crystal, system, theory, result
gaseous Ru(CH3O)(MeCp), -, ωB97X-D3(BJ), dipole moment 1.60 D
gaseous Ta(N(CH3)2)4(CH3), -, ωB97X-D3(BJ), dipole moment 1.46 D
gaseous AsMe2(tBu), name: (tert-butyl)dimethylarsine, ωB97M-V without VV10//ωB97X-D3(BJ), dipole moment 0.93 D
gaseous Fe(C7H9O2)3 (C7H9O2 has SMILES CC(=O)C1=C([O-])CCC1), "from the crystal, s.g. P21/c, 4 f.u./primitive cell, hypothetical packing copied from the Al compound", rev-vdW-DF2, dipole moment 1.83 D; mean Fe-O bond length 2.027 Å
gaseous Ti(CH3CH2O)Br3, -, ωB97X-D3(BJ), dipole moment 4.11 D
gaseous GeCl(OH)3, -, ωB97X-D3(BJ), dipole moment 1.67 D
gaseous Y(hfac)3(C4H6N2)2 (C4H6N2 has SMILES Cn1ccnc1), "from the crystal with space group C2/c, 2 formula units per primitive cell, hypothetical packing copied from the Dy analogue, an ordered model of a disordered crystal", rev-vdW-DF2, dipole moment 3.07 D; lowest harmonic wavenumber 8 cm-1; mean Y-O bond length 2.340 Å; mean Y-N bond length 2.482 Å
gaseous Hf(NHSi(NH2)3)Cp2Cl, -, ωB97X-D3(BJ), dipole moment 2.71 D
gaseous GeH(OH)3, -, ωB97X-D3(BJ), dipole moment 1.49 D